According to DFT (r2SCAN), the recoil ejection of CuH from the surface of initially clean Cu(111) with 6.1 H atoms added per nm² (outward-normal kick to the whole CuH group incl. shared ligands, 9 Cu-Cu, 1 Cu-H and 2 H-Cu bonds to the surface, Cu 0.94 Å below the highest atom, 0.66 nm² cell, 0 K) has a mean length of its Cu-Cu bonds to the surface (before the kick) of 2.55 Å, a length of its Cu-H bond to the surface (before the kick) of 1.72 Å, a mean length of its H-Cu bonds to the surface (before the kick) of 1.72 Å, a Cu-H bond length within the group (before the kick) of 1.73 Å, a total Bader charge of the group (before the kick) of -0.10 e and a Bader charge of the kicked Cu (before the kick) of 0.17 e.